DFT results

According to DFT (LDA), Mg3Hf5ZrIn3 (P-1) (remark: doubtful: it includes the strain energy of another functional's geometry) has a MgZr2In–MgHf2In mixing energy (P4/mmm endmembers as reference) of -0.185 meV/atom.